Q: What does HSE06 give for W2MoCo2Ni7 (C2/m) (-4.5% biaxial strain in the (010) plane)?
A: The density of states within about 0.4 eV of the Fermi energy is 0.605 states/eV per atom.

Q: What does HSE06 give for Be2Si2BiAs3 (C2)?
A: The enthalpy of formation is -0.13 eV atom⁻¹.

Task: estimate the PBEsol result for Ni2CuIn5 (Imm2) (at 16 GPa).
Answer: density of states within about 0.2 eV of the Fermi energy 0.344 states/eV per atom

Task: estimate the MS-B86bl result for Co4Al3Ge (P4/mmm) (at 10 GPa).
Answer: total magnetic moment per atom 0.19 Bohr magnetons per atom

Q: What does HSE06 give for ZrPtSb (Pnma)?
A: The calculated energy gap is 0.00 eV.

Task: estimate the PBEsol result for Cu12Ga3Ge (Fmm2) (-0.5% biaxial strain in the (100) plane).
Answer: mean atomic volume 12.0 Å3/atom

Q: What does PBEsol give for CaAgPb2 (P4/nmm)?
A: The frequency of the lowest Γ-point optical mode (negative values denote imaginary frequencies) is 24.33 cm^-1.

Q: What does rev-vdW-DF2 give for Tl2O2ClBr (Pmm2)?
A: The conduction-band effective mass is 0.20 m0.

Task: estimate the r²SCAN result for ZnSnSe3 (R-3).
Answer: mean atomic volume 25.7 Å3/atom

Q: What does r²SCAN give for Mg4Bi2N (I4/mmm)?
A: The enthalpy of formation is -0.49 eV atom⁻¹.

Q: What does PET-MAD-S 1.6 (machine-learned potential) give for Ta6InBi (Pm-3) (remark: doubtful: the cell is unstable against strain in DFT)?
A: The Voigt–Reuss–Hill shear modulus is 66.01 GPa, the polycrystalline Young's modulus (Hill) is 174.2 GPa, the second-order elastic constant C11 is 316.5 GPa, the second-order elastic constant C12 is 82.92 GPa, the second-order elastic constant C44 is 44.17 GPa and the Poisson's ratio (Hill) is 0.319.

Q: What does r²SCAN give for La2Bi4O9 (C2)?
A: The directional harmonic mean hole mass ⟨1/mh*⟩⁻¹ is 2.066 m0.

Task: estimate the PET-OMat-S (machine-learned potential) result for Zr3Ir2Si4 (C2/m).
Answer: frequency of the lowest Γ-point optical mode (negative values denote imaginary frequencies) 106.4 cm^-1

Task: estimate the LDA result for Nb2Mn (I4/mmm).
Answer: mean atomic volume 14.8 Å3/atom

Q: What does PBEsol give for HgCd4SSe4 (R3m)?
A: The mean atomic volume is 27.7 Å3/atom.

Q: What does DD-RSH-CAM give for NaLaAg2Cl6 (R3) (at 6 GPa)?
A: The calculated energy gap is 5.74 eV.